When lorandite (AsS$_2$Tl) is calculated with DFT (r2SCAN), the unit-cell edge length a is 6.209 Å, the lattice parameter b is 11.498 Å, the lattice constant c is 12.592 Å and the unit cell parameter beta is 104.79 degrees. When hcp osmium is calculated with DFT (r2SCAN), the unit-cell edge length a is 2.738 Å and the lattice constant c is 4.316 Å. Measurements on Os (P63/mmc) find a = 2.735, c = 4.319 Å (hcp, 298 K).